Calculated properties

When Sn3Th3Ba2C (P63/mcm) is calculated with r²SCAN, the volume is 31.2 Å³/atom.